Relaxed structures from a DFT study of interstitial O near the interface of amorphous ZrO2 on amorphous Al2O3

They can include metastable forms and reference structures, such as a clean host or a free molecule. Learned potentials proposed many of the starting structures, and made any amorphous part.

A periodic cell (Al52O159Zr40, charge +1, net moment 1 μB), relaxed in r2SCAN:
251
Lattice="11 0 0 0 11 0 0 0 23.5601" pbc="T T T"
O 0.71 4.513 0.094
Zr 0.025 6.543 0.179
Zr 1.121 9.481 0.294
Zr 4.605 2.248 0.434
O 2.317 0.156 0.481
O 9.595 3.098 0.501
O 3.85 5.359 0.481
O 6.97 7.167 0.537
Zr 8.093 1.808 0.787
O 9.887 8.174 0.99
Zr 7.93 8.858 1.002
Zr 4.422 9.999 1.018
O 1.377 7.642 1.437
O 4.324 7.735 1.419
O 8.511 10.922 1.369
O 0.833 1.924 1.612
O 7.455 4.924 1.589
O 6.231 9.767 1.758
Zr 5.408 5.743 1.9
O 4.307 1.029 1.988
O 4.995 3.636 2.044
Zr 10.987 3.779 2.143
O 10.198 5.755 2.077
O 0.58 9.963 2.234
O 6.938 1.621 2.569
O 3.178 9.816 2.63
Zr 2.018 0.597 2.731
Zr 10.643 8.17 2.915
O 1.659 4.291 2.982
O 8.486 8.96 3.076
Zr 2.972 7.867 3.215
Zr 7.428 10.779 3.348
Zr 8.355 5.338 3.382
O 3.954 6.092 3.361
O 6.688 6.673 3.373
Zr 5.176 2.336 3.616
O 9.541 3.579 3.625
O 1.215 7.031 3.926
O 3.266 1.594 4.094
O 7.001 3.944 4.237
O 9.002 0.687 4.291
O 9.465 6.979 4.317
O 0.958 0.74 4.455
Zr 2.714 4.867 4.539
O 6.128 9.633 4.469
O 4.451 3.866 4.745
O 0.01 9.051 4.808
Zr 7.515 7.947 4.866
Zr 8.36 2.514 5.08
O 3.457 8.397 5.08
O 6.454 1.536 5.205
Zr 10.403 10.815 5.548
O 1.74 3.354 5.593
O 7.614 6.008 5.723
Zr 0.163 7.152 5.755
O 8.61 9.484 5.751
Zr 2.334 1.391 5.96
Zr 5.904 4.782 5.989
O 1.743 5.856 6.093
Zr 4.803 9.446 6.112
O 4.175 0.417 6.264
O 10.093 1.99 6.323
O 4.281 5.967 6.441
O 10.261 5.432 6.475
O 6.476 8.29 6.615
O 7.828 3.525 6.76
O 1.32 10.841 6.771
O 4.967 3.292 7.206
Zr 0.751 4.134 7.196
Zr 5.794 1.392 7.407
O 1.062 8.034 7.368
O 7.819 0.772 7.589
Zr 8.515 5.354 7.637
Zr 2.952 6.876 7.641
Zr 7.866 9.533 7.649
O 9.957 10.45 7.607
O 1.647 2.36 7.909
O 3.741 8.753 7.919
O 5.854 10.328 7.919
O 6.478 5.355 7.987
O 8.926 7.512 7.986
Zr 9.527 1.623 8.264
Zr 0.744 9.817 8.417
O 10.063 3.777 8.484
O 1.651 5.409 8.499
O 3.986 1.003 8.846
Zr 5.215 4.214 9.034
O 6.204 2.373 9.227
O 4.158 6.044 9.393
O 0.013 0.769 9.527
Zr 4.334 10.07 9.475
O 8.486 9.512 9.648
O 8.591 5.553 9.726
Zr 2.266 1.76 9.764
O 3.347 3.615 9.812
O 2.196 10.426 9.788
Zr 9.399 7.523 10.004
O 0.089 8.684 10.037
O 5.832 8.511 10.112
O 8.945 2.227 10.168
O 2.38 7.412 10.255
Zr 2.247 5.285 10.432
O 0.905 3.675 10.627
Zr 9.696 4.068 10.632
O 5.816 0.006 10.655
O 10.759 6.073 10.999
Zr 4.476 7.319 11.023
Zr 5.623 1.93 11.135
O 5.85 4.067 11.07
Zr 7.246 9.708 11.199
O 3.728 9.179 11.419
Zr 10.195 0.842 11.469
O 3.704 1.6 11.462
Zr 1.631 9.027 11.498
O 8.332 7.881 11.685
O 1.293 1.397 11.775
O 8.225 0.363 11.972
O 3.339 5.872 12.158
O 10.208 2.761 12.305
O 6.07 6.589 12.273
O 10.96 10.08 12.286
Al 0.945 3.131 12.359
Al 6.595 4.914 12.364
O 8.399 4.791 12.533
Al 0.155 6.294 12.665
Al 2.752 1.183 12.924
O 1.396 7.486 12.908
O 6.484 2.058 12.972
O 0.835 4.778 13.142
Al 7.28 7.547 13.126
O 6.766 9.246 13.194
O 2.12 10.436 13.415
Al 8.09 1.213 13.579
O 2.249 2.855 13.57
O 4.26 0.601 13.814
Al 2.856 6.561 13.778
O 9.825 0.687 13.873
O 10.092 6.949 13.971
O 6.488 4.49 14.097
O 3.609 8.184 14.14
Al 0.324 10.618 14.064
O 8.81 7.123 14.19
Al 8.237 4.291 14.284
Al 5.603 1.512 14.424
Al 3.58 10.006 14.459
O 8.586 2.647 14.564
O 4.36 5.835 14.698
O 6.981 0.444 14.81
Al 1.536 4.09 14.831
O 6.64 7.416 14.937
Al 6.76 9.69 14.924
O 0.863 1.158 15.068
Al 10.249 2.068 15.089
O 1.948 5.845 15.223
Al 4.845 7.518 15.251
O 10.806 3.83 15.407
Al 5.287 4.531 15.37
O 10.801 9.58 15.407
O 5.113 9.507 15.562
O 5.156 2.719 15.655
O 8.417 5.164 15.878
O 8.184 9.21 15.86
O 3.071 10.836 15.969
Al 8.176 7.368 16.064
Al 2.169 1.345 16.229
O 2.355 3.198 16.173
O 9.702 1.214 16.541
Al 10.238 5.181 16.594
O 9.895 7.06 16.562
Al 9.3 10.431 16.575
Al 0.008 8.421 16.737
O 4.207 7.302 16.886
Al 2.282 6.256 16.983
O 5.817 4.88 17.063
Al 4.298 10.285 17.216
Al 5.502 2.328 17.419
O 1.588 7.901 17.363
O 7.233 2.855 17.546
Al 7.614 4.692 17.498
O 0.717 5.476 17.519
O 7.297 7.103 17.624
O 5.346 0.642 17.671
Al 8.539 1.693 17.745
O 8 0.026 17.787
O 10.317 9.691 17.832
O 2.461 1.547 17.936
Al 2.485 3.386 17.97
Al 5.553 7.574 17.997
O 9.517 4.373 18.058
O 3.162 5.142 18.082
O 5.454 9.278 18.217
O 2.912 10.072 18.4
O 4.377 3.127 18.6
Al 4.867 4.934 18.644
Al 6.757 10.327 18.799
Al 2.089 8.651 18.888
O 1.099 3.543 19.122
Al 0.116 5.069 19.215
O 7.582 5.135 19.25
O 9.143 2.063 19.328
O 5.263 6.543 19.349
Al 8.004 6.998 19.402
Al 10.644 10.372 19.434
Al 2.627 0.512 19.451
O 9.731 6.855 19.639
O 7.62 8.899 19.58
O 0.803 0.632 19.727
Al 8.765 3.841 19.765
O 0.646 8.987 19.86
O 1.093 6.231 20.212
O 3.017 7.918 20.17
O 6.656 0.435 20.266
Al 0.913 2.306 20.369
O 5.297 4.409 20.447
O 2.672 2.009 20.477
Al 3.912 3.207 20.597
Al 10.977 7.552 20.62
O 9.4 10.776 20.582
Al 8.226 1.269 20.692
O 10.205 4.253 20.717
O 3.7 10.655 20.755
O 7.773 3.02 21.011
Al 2.673 6.313 21.012
Al 5.76 6.067 21.113
O 7.255 7.021 21.105
O 2.933 4.539 21.348
Al 7.214 8.762 21.287
Al 3.943 8.911 21.338
Al 5.239 0.304 21.439
O 5.004 2.218 21.605
O 5.629 9.389 21.657
Al 6.331 3.453 21.818
O 4.372 6.944 21.88
O 0.384 2.411 22.077
O 0.079 8.073 22.322
Al 9.454 10.627 22.337
O 8.408 1.025 22.476
Al 10.31 3.866 22.53
O 6.432 5.071 22.515
O 8.316 9.291 22.564
O 2.015 6.403 22.739
O 9.391 5.51 22.926
O 3.138 8.891 23.029
O 0.015 10.951 23.036
Al 2.486 4.552 23.123
O 5.101 0.356 23.226
Al 1.243 1.537 23.441
O 2.732 2.78 23.43
O 6.535 2.73 23.495
Al 7.734 5.672 23.524
Al 3.526 7.084 23.501

A periodic cell (Al52O159Zr40, charge -2), relaxed in r2SCAN:
251
Lattice="11 0 0 0 11 0 0 0 23.5601" pbc="T T T"
Al 3.258 7.113 0.073
O 0.71 4.487 0.156
Zr 0.011 6.531 0.169
Zr 4.648 2.245 0.428
Zr 1.098 9.441 0.385
O 9.614 3.071 0.537
O 3.706 5.396 0.546
O 7.096 7.241 0.487
O 2.31 0.128 0.568
Zr 8.135 1.756 0.815
Zr 4.489 9.956 1.035
O 10.102 8.271 1.062
Zr 8.041 8.905 1.076
O 1.662 7.506 1.272
O 4.373 7.754 1.394
O 8.614 10.905 1.39
O 7.425 4.979 1.611
O 0.875 1.935 1.671
O 6.312 9.795 1.773
Zr 5.333 5.779 1.886
O 4.319 1.068 1.991
O 5.006 3.662 1.985
O 10.229 5.851 2.118
Zr 0.019 3.796 2.187
O 0.801 9.758 2.41
O 6.932 1.581 2.53
O 3.355 9.857 2.697
Zr 2.117 0.589 2.768
O 1.604 4.313 3.131
Zr 10.639 8.017 3.074
O 8.507 8.917 3.116
Zr 2.955 7.926 3.249
Zr 8.275 5.324 3.433
O 3.919 6.146 3.372
O 6.624 6.699 3.37
Zr 7.407 10.778 3.488
Zr 5.195 2.382 3.593
O 9.497 3.603 3.59
O 1.252 7.013 3.978
O 9.108 0.737 4.126
O 3.319 1.59 4.129
O 6.928 3.879 4.208
O 0.997 0.762 4.444
O 9.405 6.939 4.395
O 6.044 9.539 4.457
O 4.383 3.926 4.658
Zr 2.648 5.031 4.677
Zr 7.468 7.942 4.866
Zr 8.371 2.472 5.016
O 10.906 8.956 4.96
O 6.53 1.367 5.051
O 3.421 8.44 5.115
Zr 10.416 10.847 5.492
O 7.567 5.929 5.616
O 8.445 9.721 5.589
O 1.835 3.436 5.713
Zr 5.794 4.8 5.948
Zr 2.347 1.427 5.987
Zr 10.953 7.159 6.089
O 10.06 1.912 6.249
Zr 4.764 9.444 6.175
O 4.146 0.42 6.309
O 10.289 5.21 6.35
O 1.653 5.942 6.304
O 4.168 5.942 6.443
O 6.521 8.283 6.645
O 7.844 3.421 6.716
O 1.298 10.868 6.742
O 4.907 3.274 7.138
Zr 0.852 4.172 7.372
Zr 5.74 1.42 7.513
Zr 8.523 5.244 7.5
O 1.103 8.09 7.505
O 9.919 10.472 7.544
O 7.778 0.821 7.612
O 9.327 7.385 7.607
Zr 7.822 9.705 7.551
O 6.473 5.31 7.842
Zr 2.897 6.906 7.845
O 1.668 2.318 7.948
O 5.854 10.336 7.917
O 3.776 8.782 7.979
Zr 9.528 1.651 8.226
O 10.067 3.771 8.439
Zr 0.728 9.909 8.438
O 1.782 5.346 8.74
O 4.099 0.984 8.921
Zr 5.13 4.312 8.994
O 6.245 2.493 9.181
O 4.339 6.183 9.348
O 10.973 0.772 9.505
O 8.461 5.61 9.521
O 8.376 9.386 9.483
Zr 4.346 10.072 9.605
O 2.183 10.472 9.791
Zr 2.252 1.8 9.87
O 3.638 3.259 9.919
Zr 9.383 7.496 9.857
O 0.024 8.741 9.989
O 8.935 2.229 10.093
O 2.366 7.481 10.136
O 5.812 8.571 10.203
O 1.076 3.685 10.621
Zr 9.575 4.129 10.602
O 5.874 0.074 10.675
O 10.631 6.031 10.654
Zr 1.596 5.747 10.894
Zr 5.341 2.039 10.963
O 5.691 4.183 11.012
Zr 4.522 7.26 11.048
Zr 7.287 9.716 11.198
Zr 10.149 0.94 11.443
O 3.593 1.248 11.52
Zr 1.54 9.083 11.505
O 3.683 9.109 11.476
O 8.427 7.904 11.57
O 8.211 0.419 11.938
O 1.212 1.445 11.85
O 8.278 4.517 12.117
O 10.191 2.845 12.214
O 3.257 5.978 12.229
O 10.895 10.16 12.244
Al 0.904 3.245 12.345
Al 6.577 4.897 12.268
O 6.18 6.625 12.255
O 0.965 7.478 12.542
O 6.292 2.127 12.838
O 0.689 4.97 12.912
Al 2.629 1.167 13.004
Al 7.574 7.421 13.14
O 6.993 9.168 13.192
O 2.055 10.375 13.407
Al 8.023 1.413 13.466
O 2.227 2.951 13.531
Al 10.854 6.465 13.498
O 9.032 6.364 13.65
O 9.793 0.807 13.811
Al 3.12 6.396 13.924
O 4.082 0.672 14.014
O 6.683 4.63 14.014
Al 0.239 10.664 14.005
Al 8.449 4.602 14.115
O 3.517 8.119 14.237
Al 5.523 1.581 14.348
O 8.623 2.855 14.399
Al 3.502 9.95 14.48
O 6.952 0.553 14.671
O 4.653 5.937 14.682
Al 6.833 9.797 14.841
O 0.876 1.145 15.031
Al 10.208 2.147 15.026
Al 1.654 3.909 14.957
O 6.814 7.409 14.979
O 2.317 5.529 15.248
O 0.14 6.764 15.186
O 10.899 3.833 15.321
Al 5.566 4.631 15.341
Al 4.985 7.62 15.268
O 10.715 9.592 15.304
O 5.169 9.504 15.441
O 5.247 2.874 15.54
O 8.516 5.176 15.928
O 8.164 9.319 15.889
O 2.93 10.591 16.035
O 2.43 2.978 16.225
Al 2.129 1.162 16.295
Al 8.069 7.535 16.286
Al 10.315 5.48 16.417
Al 0.062 8.196 16.397
O 9.649 1.242 16.457
Al 9.427 10.418 16.55
O 4.271 7.361 16.89
Al 2.336 6.198 16.967
O 9.654 7.239 16.965
O 5.945 4.868 17.082
Al 4.279 10.289 17.236
O 5.238 0.729 17.305
Al 5.54 2.387 17.283
O 1.628 7.855 17.288
O 7.286 2.808 17.5
Al 7.781 4.6 17.478
O 0.758 5.464 17.455
Al 8.561 1.644 17.75
O 7.161 7.232 17.77
O 10.526 9.806 17.756
O 8.074 10.976 17.868
O 2.464 1.424 17.998
Al 2.585 3.267 17.991
O 3.233 5.074 18.04
O 9.62 4.376 18.105
Al 5.467 7.65 18.126
O 5.501 9.386 18.277
O 2.951 10.014 18.481
O 4.45 3.086 18.589
Al 4.952 4.914 18.629
Al 2.031 8.606 18.839
Al 6.933 10.211 18.926
O 1.174 3.492 19.098
Al 0.158 4.987 19.11
O 7.608 5.1 19.209
O 9.145 2.064 19.329
O 5.177 6.527 19.414
Al 10.681 10.36 19.404
Al 2.634 0.449 19.532
Al 7.979 6.942 19.453
O 7.678 8.836 19.742
O 0.829 0.607 19.843
Al 8.836 3.853 19.779
O 9.664 6.787 19.811
O 0.62 8.941 19.859
O 1.11 6.201 20.099
O 2.993 7.915 20.16
O 6.678 0.421 20.276
Al 0.951 2.313 20.409
O 2.72 1.998 20.491
O 5.36 4.38 20.46
Al 3.972 3.181 20.595
Al 10.984 7.498 20.618
O 9.426 10.777 20.563
Al 8.257 1.274 20.704
O 10.304 4.161 20.745
O 3.718 10.629 20.821
Al 2.663 6.291 20.972
O 7.839 3.048 21.053
Al 5.652 6.045 21.2
O 7.186 6.922 21.155
O 2.983 4.514 21.333
Al 7.219 8.649 21.432
Al 3.917 8.859 21.385
Al 5.269 0.261 21.463
O 5.054 2.196 21.615
O 5.631 9.337 21.703
Al 6.374 3.445 21.845
O 4.276 6.943 21.947
O 0.437 2.382 22.134
O 0.053 8.036 22.323
Al 9.499 10.604 22.311
O 8.442 0.997 22.477
Al 10.327 3.818 22.567
O 6.329 5.051 22.622
O 1.913 6.32 22.632
O 8.381 9.267 22.599
O 9.38 5.462 22.947
O 3.069 8.904 23.043
Al 2.468 4.528 23.104
O 0.029 10.923 23.087
O 5.132 0.336 23.245
O 2.762 2.761 23.433
Al 1.272 1.515 23.503
O 6.591 2.695 23.498
Al 7.714 5.678 23.534

A periodic cell (Al52O159Zr40), relaxed in r2SCAN:
251
Lattice="11 0 0 0 11 0 0 0 23.5601" pbc="T T T"
O 0.692 4.483 0.14
Al 3.265 7.111 0.093
Zr 0.008 6.535 0.163
Zr 4.62 2.22 0.424
Zr 1.106 9.44 0.375
O 9.595 3.071 0.518
O 7.054 7.231 0.5
O 2.307 0.126 0.569
O 3.713 5.39 0.563
Zr 8.12 1.756 0.818
O 10.082 8.268 1.048
Zr 8.017 8.889 1.072
Zr 4.472 9.956 1.05
O 1.65 7.53 1.279
O 4.364 7.755 1.422
O 8.586 10.906 1.419
O 7.428 4.976 1.587
O 0.838 1.921 1.653
O 6.3 9.796 1.77
Zr 5.349 5.774 1.873
O 4.332 1.045 1.994
O 4.997 3.649 1.997
O 10.208 5.845 2.112
Zr 10.993 3.782 2.156
O 0.757 9.797 2.386
O 6.946 1.596 2.58
O 3.328 9.851 2.73
Zr 2.082 0.587 2.753
O 1.617 4.311 3.054
Zr 10.641 8.048 3.052
O 8.495 8.926 3.116
Zr 2.975 7.916 3.273
Zr 8.294 5.345 3.387
O 3.943 6.132 3.381
O 6.65 6.706 3.366
Zr 7.425 10.77 3.465
Zr 5.182 2.377 3.589
O 9.487 3.602 3.57
O 1.247 7.055 3.926
O 9.081 0.763 4.148
O 3.285 1.613 4.099
O 6.937 3.93 4.21
O 0.969 0.775 4.437
O 9.393 6.957 4.391
O 6.026 9.556 4.444
Zr 2.652 4.982 4.593
O 4.402 3.905 4.709
Zr 7.456 7.945 4.87
Zr 8.346 2.511 5.013
O 10.885 8.98 4.952
O 6.491 1.441 5.14
O 3.428 8.364 5.197
Zr 10.394 10.865 5.484
O 1.782 3.425 5.648
O 8.426 9.735 5.6
O 7.529 5.988 5.699
Zr 2.335 1.445 5.956
Zr 5.838 4.754 5.988
Zr 10.917 7.172 6.06
Zr 4.78 9.487 6.135
O 1.63 5.938 6.168
O 4.146 0.454 6.28
O 10.013 1.965 6.257
O 10.222 5.195 6.292
O 4.194 5.928 6.464
O 7.72 3.484 6.713
O 6.511 8.333 6.657
O 1.29 10.901 6.73
O 4.863 3.313 7.216
Zr 0.771 4.189 7.254
O 1.129 8.138 7.42
Zr 5.748 1.473 7.465
Zr 8.512 5.29 7.533
O 9.909 10.481 7.54
Zr 2.919 6.948 7.629
O 9.398 7.357 7.622
Zr 7.817 9.729 7.565
O 7.772 0.843 7.673
O 1.586 2.363 7.911
O 5.825 10.385 7.898
O 6.447 5.348 7.981
O 3.771 8.782 7.974
Zr 9.539 1.676 8.24
O 10.03 3.788 8.423
Zr 0.723 9.924 8.396
O 1.545 5.576 8.578
O 4.02 1.069 8.87
Zr 5.106 4.318 9.061
O 6.19 2.513 9.225
O 10.969 0.785 9.489
O 4.058 6.171 9.508
O 8.389 9.291 9.484
Zr 4.347 10.108 9.517
O 8.627 5.645 9.566
Zr 2.28 1.864 9.781
O 3.222 3.715 9.771
O 2.193 10.496 9.763
Zr 9.509 7.487 9.939
O 0.087 8.77 9.99
O 8.908 2.252 10.107
O 5.766 8.527 10.215
Zr 2.107 5.401 10.539
O 5.907 0.018 10.593
O 0.849 3.736 10.63
Zr 9.613 4.121 10.633
O 2.28 7.499 10.565
Zr 5.676 1.936 11.115
O 5.581 4.093 11.095
O 10.69 6.072 11.136
Zr 4.423 7.393 11.217
Zr 7.294 9.641 11.19
Zr 10.147 0.939 11.427
O 3.755 1.615 11.452
Zr 1.605 9.217 11.471
O 3.724 9.322 11.453
O 8.476 7.873 11.608
O 1.324 1.474 11.72
O 8.191 0.398 11.927
O 8.232 4.484 12.126
O 6.163 6.611 12.246
O 10.924 10.259 12.216
O 10.189 2.775 12.268
Al 6.516 4.881 12.298
O 3.203 5.896 12.284
Al 0.905 3.194 12.365
Al 2.761 1.235 12.903
O 0.529 7.978 12.9
O 6.449 2.12 12.975
Al 10.767 6.292 12.959
Al 7.577 7.373 13.135
O 0.683 4.762 13.228
O 6.99 9.131 13.175
O 2.101 10.465 13.369
Al 8.093 1.354 13.536
O 2.24 2.882 13.549
O 9.079 6.301 13.707
O 4.227 0.635 13.856
O 9.784 0.754 13.871
O 6.635 4.631 14.05
Al 2.895 6.465 13.959
O 1.104 7.167 14.018
O 3.652 8.157 14.038
Al 0.282 10.68 14.021
Al 8.409 4.564 14.146
Al 5.604 1.524 14.441
Al 3.578 9.985 14.402
O 8.646 2.836 14.463
O 7.026 0.475 14.741
O 4.489 5.891 14.686
Al 1.544 3.98 14.88
O 6.818 7.337 14.915
Al 6.878 9.707 14.854
O 0.847 1.171 15.064
Al 10.211 2.107 15.101
Al 4.983 7.569 15.191
Al 5.454 4.614 15.337
O 2.135 5.605 15.37
O 5.198 9.487 15.429
O 10.799 9.647 15.375
O 10.838 3.798 15.516
O 5.225 2.839 15.567
O 8.236 9.175 15.85
O 3.004 10.669 15.948
O 8.421 5.184 15.985
Al 8.219 7.303 16.106
Al 2.163 1.228 16.246
O 2.387 3.065 16.203
O 9.987 7.052 16.388
O 9.637 1.206 16.517
Al 9.354 10.4 16.543
Al 10.225 5.151 16.622
Al 0.091 8.421 16.616
O 4.368 7.382 16.848
O 5.856 4.87 17.093
Al 2.23 6.156 17.058
Al 4.341 10.239 17.156
O 5.237 0.717 17.311
Al 5.485 2.381 17.323
O 1.641 7.854 17.32
Al 7.644 4.617 17.523
O 7.23 2.807 17.554
O 0.68 5.456 17.575
O 7.372 7.138 17.692
Al 8.506 1.626 17.767
O 10.388 9.657 17.794
O 8.043 10.94 17.838
O 2.446 1.446 17.962
Al 2.52 3.287 17.988
Al 5.634 7.612 18.02
O 9.543 4.317 18.113
O 3.176 5.12 18.138
O 5.57 9.344 18.209
O 2.992 10.005 18.405
O 4.389 3.103 18.597
Al 4.897 4.942 18.658
Al 2.13 8.596 18.864
Al 6.938 10.171 18.929
O 1.127 3.479 19.143
Al 0.117 4.995 19.244
O 9.121 2.019 19.343
O 7.588 5.074 19.267
O 5.313 6.56 19.374
Al 10.679 10.314 19.417
Al 2.664 0.432 19.468
Al 8.002 6.899 19.474
O 9.731 6.78 19.67
O 7.673 8.776 19.734
O 0.838 0.56 19.779
Al 8.781 3.794 19.788
O 0.674 8.922 19.83
O 1.113 6.18 20.182
O 3.036 7.866 20.164
O 6.679 0.379 20.276
Al 0.965 2.242 20.397
O 2.721 1.948 20.479
O 5.311 4.397 20.456
Al 3.943 3.169 20.589
Al 0 7.498 20.602
O 9.426 10.73 20.566
Al 8.239 1.237 20.722
O 10.217 4.205 20.75
O 3.727 10.584 20.774
Al 2.678 6.264 21.012
O 7.796 2.998 21.058
Al 5.689 6.044 21.188
O 7.258 6.892 21.209
O 2.959 4.484 21.362
Al 7.228 8.63 21.438
Al 3.943 8.828 21.388
Al 5.255 0.238 21.45
O 5.037 2.182 21.6
O 5.645 9.316 21.705
Al 6.344 3.424 21.851
O 4.301 6.918 21.95
O 0.412 2.377 22.099
O 0.036 8.037 22.3
Al 9.504 10.582 22.319
O 8.444 0.97 22.49
Al 10.312 3.824 22.554
O 6.328 5.029 22.612
O 8.379 9.254 22.61
O 1.927 6.324 22.665
O 9.38 5.478 22.946
O 3.085 8.895 23.044
Al 2.461 4.519 23.128
O 0.037 10.927 23.071
O 5.09 0.316 23.23
O 2.735 2.747 23.445
Al 1.245 1.504 23.485
O 6.563 2.667 23.506
Al 7.707 5.69 23.502
